Computed values

r²SCAN with HSE06 band edges gives the point defect Sn_In in roquesite (CuInS2) a unpaired electrons (charge +1) of 0.00 and a unpaired electrons (charge 0) of 1.
r²SCAN with HSE06 band edges gives O vacancy in RbTiO(PO4) [Pna21] (site 4a at 0.22 0.55 0.68) (remark: further charges may be stable) a unpaired electrons (charge +2) of 0.00 and a unpaired electrons (charge +1) of 1.
r²SCAN+rVV10 with HSE06 band edges predicts that the point defect P_Si in orthorhombic SiSe2 [Ibam] has a unpaired electrons (charge +1) of 0.00, a unpaired electrons (charge 0) of 1 and a unpaired electrons (charge -1) of 0.00.
r²SCAN with HSE06 band edges predicts that the point defect Li_i in V2O3(SeO4)2 [C2/c] has a unpaired electrons (charge +1) of 0.00 and a unpaired electrons (charge 0) of 1.
r²SCAN+rVV10 with HSE06 band edges predicts that Sc vacancy in CdSc2Se4 [Fd-3m] (remark: further charges may be stable) has a unpaired electrons (charge +2) of 1, a unpaired electrons (charge +1) of 0.00, a unpaired electrons (charge -2) of 1 and a unpaired electrons (charge -3) of 0.00.
r²SCAN with HSE06 band edges gives the point defect Li_Ca in pyroxene CaZnGe2O6 (remark: further charges may be stable) a unpaired electrons (charge 0) of 1 and a unpaired electrons (charge -1) of 0.00.
r²SCAN with HSE06 band edges predicts that the point defect Ni_Zn in Zn3GaAlSe6 [R3] has a unpaired electrons (charge +1) of 3, a unpaired electrons (charge 0) of 2 and a unpaired electrons (charge -1) of 1.
r²SCAN with HSE06 band edges gives the point defect Vac_Zn in monoclinic ZnSiO3 pyroxene (4e (0, 0.77, 0.25)) a unpaired electrons (charge +3) of 1, a unpaired electrons (charge +2) of 0.00, a unpaired electrons (charge -1) of 1 and a unpaired electrons (charge -2) of 0.00.
r²SCAN with HSE06 band edges gives the point defect Zr_Ta in B-Ta2O5 a unpaired electrons (charge +1) of 0.00, a unpaired electrons (charge 0) of 1 and a unpaired electrons (charge -1) of 0.00.
r²SCAN with HSE06 band edges gives the point defect Eu_Ca in Ba2CaTeO6 [Fm-3m] (remark: further charges may be stable) a unpaired electrons (charge +1) of 6, a unpaired electrons (charge 0) of 7 and a unpaired electrons (charge -2) of 7.
r²SCAN with HSE06 band edges predicts that the point defect Ba_i in Ba3AlF9 [Pnma] (remark: further charges may be stable) has a unpaired electrons (charge +2) of 0.00 and a unpaired electrons (charge +1) of 1.
r²SCAN with HSE06 band edges gives Ba on K's site in KZr(HPO4)(PO4) [P2/c] (site 2e at 0 0.02 0.25) (remark: further charges may be stable) a unpaired electrons (charge +1) of 0.00 and a unpaired electrons (charge 0) of 1.
r²SCAN with HSE06 band edges gives the point defect N_O in Li4InAsO6 [C2] (4c lattice site at (0.22, 0.3, 0.73) in reduced coordinates) a unpaired electrons (charge +1) of 2, a unpaired electrons (charge 0) of 1 and a unpaired electrons (charge -1) of 0.00.
r²SCAN with HSE06 band edges gives interstitial Ge in α-PbO2-type GeO2 [Pbcn] (remark: further charges may be stable) a unpaired electrons (charge +4) of 0.00 and a unpaired electrons (charge +3) of 1.
r²SCAN+rVV10 with HSE06 band edges gives the point defect N_S in HgCd2SeS2 [Cmc21] a unpaired electrons (charge +3) of 2, a unpaired electrons (charge +2) of 1, a unpaired electrons (charge +1) of 0.00 and a unpaired electrons (charge -1) of 0.00.
r²SCAN with HSE06 band edges predicts that the point defect Cl_i in hexagonal La2O3 [P-3m1] has a unpaired electrons (charge +2) of 1, a unpaired electrons (charge 0) of 1 and a unpaired electrons (charge -1) of 0.00.